Calculated properties

crystal	symmetry	theory	remark	energy of mixing from FeCoPtNi and FeCoPdNi in the Pm structure [meV/atom]
Fe3Co3Pd2PtNi3	Pm, monoclinic	EAM (force field)	doubtful: the cell and its end members may not have kept one structure	8.894